Computed values

Compound  Symmetry  Theory  Result
cubic CrAl7  Fm-3m  r²SCAN  Cr 3d electron count per atom (filled states) 5.2; DOS-weighted average of E − E_F over occupied Cr 3d states -2.10 eV; Al 3p electron count per atom (filled states) 2.1; DOS-weighted average of E − E_F over occupied Al 3p states -4.37 eV
trigonal PbPtNpO6  P-31c  r²SCAN  Pb 6s electron count per atom (filled states) 1.9; occupied Pb 6s band center relative to the valence band maximum -5.44 eV; Pb 6p electron count per atom (filled states) 0.8; occupied Pb 6p band center relative to the valence band maximum -3.59 eV; Pt 5d electron count per atom (filled states) 7.6; occupied Pt 5d band center relative to the valence band maximum -3.92 eV
monoclinic EuV(PO4)2  C2/m  r2SCAN+U  P 3p electron count per atom (filled states) 1.0; DOS-weighted average of E − E_F over occupied P 3p states -6.89 eV; O 2p electron count per atom (filled states) 5.0; DOS-weighted average of E − E_F over occupied O 2p states -4.63 eV
YFeRu  Imma  r²SCAN  Y 4d electron count per atom (filled states) 2.2; DOS-weighted average of E − E_F over occupied Y 4d states -2.13 eV; Fe 3d electron count per atom (filled states) 6.6; DOS-weighted average of E − E_F over occupied Fe 3d states -2.72 eV; Ru 4d electron count per atom (filled states) 7.4; DOS-weighted average of E − E_F over occupied Ru 4d states -2.29 eV
CrCoAs  P-62m  r²SCAN  As 4p electron count per atom (filled states) 3.9; DOS-weighted average of E − E_F over occupied As 4p states -5.16 eV
AgMg3Se4  Pm-3m  r²SCAN  Ag 4d electron count per atom (filled states) 9.7; DOS-weighted average of E − E_F over occupied Ag 4d states -4.30 eV; Se 4p electron count per atom (filled states) 5.2; DOS-weighted average of E − E_F over occupied Se 4p states -2.75 eV
cubic LiScAgIn  F-43m  r²SCAN  Sc 3d electron count per atom (filled states) 1.9; DOS-weighted average of E − E_F over occupied Sc 3d states -1.67 eV; Ag 4d electron count per atom (filled states) 9.7; DOS-weighted average of E − E_F over occupied Ag 4d states -5.57 eV; In 5s electron count per atom (filled states) 1.3; DOS-weighted average of E − E_F over occupied In 5s states -6.17 eV
triclinic Mn6O5F7  P1  r2SCAN+U  Mn 3d electron count per atom (filled states) 4.9; occupied Mn 3d band center relative to the valence band maximum -3.90 eV; O 2p electron count per atom (filled states) 5.1; occupied O 2p band center relative to the valence band maximum -3.51 eV; F 2p electron count per atom (filled states) 5.7; occupied F 2p band center relative to the valence band maximum -5.67 eV
rhombohedral Zn17Ga2  R-3m  r²SCAN  Zn 3d electron count per atom (filled states) 10; DOS-weighted average of E − E_F over occupied Zn 3d states -7.90 eV; Ga 4s electron count per atom (filled states) 1.9; DOS-weighted average of E − E_F over occupied Ga 4s states -5.30 eV; Ga 4p electron count per atom (filled states) 2.7; DOS-weighted average of E − E_F over occupied Ga 4p states -3.45 eV
orthorhombic Ba5ZrN4F2  Amm2  r²SCAN  F 2p electron count per atom (filled states) 5.7; occupied F 2p band center relative to the valence band maximum -6.00 eV
tetragonal La2Pd4Ga3Sb  P-4m2  r²SCAN  Sb 5p electron count per atom (filled states) 3.3; DOS-weighted average of E − E_F over occupied Sb 5p states -3.69 eV
monoclinic AlI2Cl  Cm  r2SCAN+rVV10  Al 3p electron count per atom (filled states) 1.6; I 5p electron count per atom (filled states) 5.2; occupied I 5p band center relative to the valence band maximum -2.11 eV; Cl 3p electron count per atom (filled states) 5.5; occupied Cl 3p band center relative to the valence band maximum -2.90 eV